We ran transition-state theory on ωB97M-V//r²SCAN+rVV10 on the reaction MoOCl4 → MoOCl4* (with its Mo=O added across a bond of the surface's Si, which opens) on SiO2(101) (α-cristobalite, 4.9 surface Cl/nm²) (A = 1.63 nm², P = 10 Pa) (remark: r2SCAN+rVV10 missed its lab check on sticking probabilities; with estimated vibrations) and found that its log10 of the rate constant of the reaction from the adsorbed state in s⁻¹ (250 °C) is -13.2.

We ran transition-state theory on ωB97M-V//r²SCAN+rVV10 on the reaction HfCl4 → HfCl3* + Cl* at a full inhibitor layer of imidazole (bound by imidazole + OH* → C3H3N2* + H2O; 3.3 per nm²) on OH-terminated amorphous HfO2 (6.7 OH nm⁻²) (A = 1.19 nm², P = 10 Pa) (remark: not checked against measurements; from a constrained structure, not a true saddle; one patch of a glass that a learned potential made; with estimated vibrations) and found that its log10 of the rate constant of the reaction from the adsorbed state in s⁻¹ (250 °C) is 6.0.

When the reaction [C6H5S]* + HfCp(NMe2)3 → NMe2* + [C6H5S]Hf(C5H5)(NMe2)2* (HfCp(NMe2)3 = (cyclopentadienyl)tris(dimethylamido)hafnium) at a full inhibitor layer of benzenethiol (bound by PhSH → C6H5S* + ½ H2; 1.9 per nm²) on pristine Ru(0001) (A = 1.57 nm², P = 10 Pa) is calculated with transition-state theory on rev-vdW-DF2//r²SCAN+rVV10 (remark: not checked against measurements; an unconfirmed saddle; with estimated vibrations), the log10 of the rate constant of the reaction from the adsorbed state in s⁻¹ (250 °C) is -11.7.

When the reaction [C4H9O3P]H* + HfI4 → [C4H9O3P]HfI3* + HI at a full inhibitor layer of butylphosphonic acid (bound by BuPO3H2 → PC4H10O3* + ½ H2; 5.4 per nm²) on pristine Cu(111) (A = 1.48 nm², P = 10 Pa) is calculated with transition-state theory on optB88-vdW//r²SCAN+rVV10 (remark: not checked against measurements; from a constrained structure, not a true saddle; with estimated vibrations), the log10 of the rate constant of the reaction from the adsorbed state in s⁻¹ (250 °C) is -23.3.

When the reaction Ru(tmm)(CO)3 → Ru(tmm)(CO)2* + CO* (Ru(tmm)(CO)3 = tricarbonyl(trimethylenemethane)ruthenium) at a full inhibitor layer of CF3C2H4SH (bound by CF3C2H4SH → C3H4SF3* + ½ H2; 5.6 per nm²) on pristine (100) surface of TiN (A = 1.78 nm², P = 10 Pa) is calculated with transition-state theory on optB88-vdW//r²SCAN+rVV10 (remark: not checked against measurements; from a constrained structure, not a true saddle; with estimated vibrations), the log10 of the rate constant of the reaction from the adsorbed state in s⁻¹ (250 °C) is -71.6.

We ran transition-state theory on rev-vdW-DF2//r²SCAN+rVV10 on the reaction Hf(NMe2)4 → Hf(NMe2)3* + NMe2* (Hf(NMe2)4 = tetrakis(dimethylamido)hafnium) at a full inhibitor layer of aniline (bound by aniline → C6H6N* + ½ H2; 3.5 per nm²) on W(110) with a (2×1) overlayer of 0.5 ML O in threefold hollow sites (A = 1.70 nm², P = 10 Pa) (remark: not checked against measurements; from a constrained structure, not a true saddle; the inhibitors move aside, over an unknown barrier; with estimated vibrations) and found that its log10 of the rate constant of the reaction from the adsorbed state in s⁻¹ (250 °C) is -16.8.